{"compound": "cupric oxide (CuO)", "space_group": "P42/mmc", "method": "RPBE//rev-vdW-DF2", "remark": "not checked against measurements; open d shells are described poorly without a U", "E_form [eV atom⁻¹]": -0.45, "experiment": "CuO (C2/c): formation enthalpy -157 kJ/mol, or -0.814 eV/atom (298 K)"}